First-principles data

[DFT-HSE06] wurtsalt ZnZrN2 (space group P3m1): lattice thermal conductivity in HSE06 at 300 K in the best direction = 9.47 W/(m K)
[DFT-HSE06] LuAlO3 (space group Pnma): lattice thermal conductivity in HSE06 at 300 K in the best direction = 11.06 W/(m K)
[DFT-HSE06] Ba2Sc2O5 (space group Ima2), temperature: 300: lattice thermal conductivity in HSE06 at 300 K in the best direction = 3.37 W/(m K), mean lattice thermal conductivity with one isotope of each element at 300 K by the Boltzmann equation in HSE06 = 2.85 W/(m K), share of the heat-carrying phonons' scattering that is by four-phonon collisions at 300 K by the Boltzmann equation in HSE06 = 12.1 %, free path beyond which half of the heat is carried at 300 K by the Boltzmann equation in HSE06 = 41.2 nm, lattice thermal conductivity along a at 300 K by the Boltzmann equation in HSE06 = 2.40 W/(m K), lattice thermal conductivity along b at 300 K by the Boltzmann equation in HSE06 = 2.77 W/(m K)
[DFT-HSE06] ZnTiN2 (space group Pna21): lattice thermal conductivity in HSE06 at 300 K in the best direction = 25.31 W/(m K)
[DFT-HSE06] beta-Sr2SiO4 (space group P21/c): lattice thermal conductivity in HSE06 at 300 K in the best direction = 2.04 W/(m K)
[DFT-HSE06] Ca4SbAsO (space group I4mm): lattice thermal conductivity in HSE06 at 300 K in the best direction = 3.95 W/(m K)